Relaxed structures from a DFT study of the reaction O-TiCl3* + O → O-TiOCl2* + Cl (ligand's substitution by a radical; following O-H* + TiCl4 → O-TiCl3* + HCl; the grafted Ti is bonded to one O and one OH of the surface) on hydroxylated anatase TiO2(001), with 4.7 terminal OH per nm²

They can include metastable forms and reference structures, such as a clean host or a free molecule. Learned potentials proposed many of the starting structures, and made any amorphous part.

A slab (Cl2H11O79Ti37, net moment 1 μB), relaxed in r2SCAN+rVV10 with the first 63 atoms held:
129
Lattice="11.3252 0 0 0 11.3252 0 0 0 27.5" pbc="T T F"
H 8.209 0.358 6
H 1.219 0.565 6.51
H 5.074 3.08 6.616
O 7.602 0.597 6.709
H 11.316 2.146 6.725
O 0.296 0.587 6.818
O 3.492 0.589 6.821
H 3.692 1.567 6.768
H 7.426 2.144 6.76
O 11.254 3.138 6.788
O 4.137 3.077 6.883
O 7.269 3.125 6.881
O 0.017 5.879 7.621
O 3.733 5.895 7.627
O 7.56 5.909 7.598
O 11.28 9.149 7.622
O 3.805 9.166 7.598
O 7.571 9.197 7.658
Ti 11.31 4.165 8.206
Ti 3.755 10.856 8.22
Ti 7.536 10.867 8.233
Ti 3.772 4.221 8.28
Ti 7.527 4.213 8.252
Ti 11.322 10.812 8.269
Ti -0.001 7.499 8.414
Ti 3.772 7.538 8.405
Ti 7.549 7.511 8.417
O 5.666 11.151 8.643
O 1.909 3.917 8.657
O 9.411 4.004 8.693
O 9.453 11.131 8.65
O 5.644 4.198 8.778
O 5.663 7.532 8.775
O 9.434 7.519 8.785
O 1.884 7.566 8.78
O 1.871 10.9 8.752
O 3.765 3.738 10.233
O 7.541 3.722 10.218
O 11.323 3.737 10.187
O 7.551 11.246 10.197
O 11.315 11.25 10.237
O 3.781 11.277 10.204
O 3.774 7.502 10.328
O 7.546 7.479 10.333
O 11.324 7.494 10.337
Ti 1.874 3.714 10.639
Ti 9.431 3.734 10.633
Ti 5.655 11.305 10.639
Ti 9.438 11.298 10.65
Ti 5.659 3.75 10.664
Ti 1.887 7.501 10.727
Ti 5.658 7.518 10.728
Ti 9.437 7.509 10.728
Ti 1.89 11.271 10.658
O 1.876 1.839 11.058
O 5.665 1.846 11.059
O 9.434 1.844 11.06
O 1.883 5.615 11.093
O 5.657 5.631 11.125
O 9.435 5.617 11.103
O 1.894 9.389 11.119
O 5.66 9.404 11.093
O 9.427 9.398 11.096
O 5.649 11.295 12.613
O 9.433 11.295 12.642
O 1.855 3.712 12.669
O 5.668 3.714 12.695
O 9.446 3.717 12.679
O 1.914 7.501 12.68
O 5.661 7.523 12.692
O 9.407 7.511 12.674
O 1.875 11.291 12.659
Ti 1.893 9.408 13.035
Ti 5.655 9.414 13.028
Ti 9.419 9.416 13.024
Ti 5.634 1.838 13.093
Ti 1.887 1.863 13.104
Ti 9.418 1.872 13.097
Ti 1.926 5.604 13.111
Ti 5.663 5.598 13.127
Ti 9.422 5.611 13.113
O 11.317 9.325 13.41
O 3.772 9.401 13.422
O 7.542 9.399 13.425
O 3.744 1.825 13.526
O 7.551 1.795 13.532
O 0.008 5.601 13.527
O 3.785 5.57 13.532
O 11.307 1.755 13.555
O 7.551 5.583 13.556
O 5.644 1.539 15.02
O 1.91 5.952 15.034
O 9.447 5.983 15.02
O 1.87 9.448 14.978
O 9.436 9.444 14.973
O 5.659 9.538 14.978
O 1.857 1.8 15.13
O 9.425 1.821 15.128
O 5.666 5.931 15.059
Ti 7.54 9.447 15.347
Ti 11.318 9.359 15.308
Ti 3.772 9.457 15.346
Ti 0.009 6.047 15.448
Ti 11.314 1.449 15.499
Ti 7.541 1.455 15.506
Ti 3.794 6.131 15.546
Ti 7.558 6.118 15.53
Ti 3.77 1.446 15.55
O 11.299 11.108 16.004
O 0.008 7.752 16.119
O 7.531 7.838 16.138
O 3.789 7.852 16.132
O 7.609 11.117 16.128
O 3.682 11.091 16.151
O 0.01 4.757 16.684
O 7.198 2.557 16.943
O 7.646 5.09 16.941
O 3.994 2.428 17.011
H 7.544 4.101 17.022
O 3.753 5.202 17.012
H 6.272 2.572 17.243
O 11.248 2.124 17.351
H 3.327 2.835 17.611
H 3.098 4.738 17.598
H 11.071 1.392 17.953
Ti 0.418 3.858 18.218
O 2.071 3.767 18.354
Cl 11.004 5.536 19.767
Cl 10.655 3.002 20.23
